Crystal	Case	Theory	Remark	Electron affinity χ [eV]
tungsten(IV) telluride	2D sheet	PBEsol	-	3.52
Mo2SSe3	2D sheet, +1.5% uniaxial strain along the shortest lattice vector	HSE06@PBE	doubtful	3.33
molybdenum(IV) selenide	2D sheet, +1% uniaxial strain along the shortest lattice vector	SCAN	-	4.03
In4N3Cl3	2D sheet	HSE06@PBE	doubtful	4.27
Sn2HfS3Se3	2D sheet	PBE	doubtful	5.78
GeBiGaSe4	2D sheet	PBEsol	-	4.85
BiSbSeTe2	2D sheet	revPBE	doubtful	4.35
platinum disulphide	2D sheet, biaxially strained in plane by +2%	PBE	-	4.69
PbPS3	2D sheet	LAK	-	3.88
B2PN	2D sheet, +0.8% uniaxial strain along the shortest lattice vector	HSE06	-	2.80
aurous bromide	2D sheet, in-plane uniaxial ε = +6%, ⊥ shortest lattice translation, other dimensions kept constant	WC	-	3.12
In2SeS	2D sheet	PBE	doubtful	4.70
SnSSe	2D sheet	rSCAN	doubtful	5.42
NbBiSn2O6	2D sheet, biaxially strained in plane by +3.2%	r2SCAN	-	2.88
ZrHfSiGeTe8	2D sheet, +2% uniaxial strain along the shortest lattice vector	r2SCAN	doubtful	4.04
diantimony trisulfide	2D sheet	PBE	-	4.28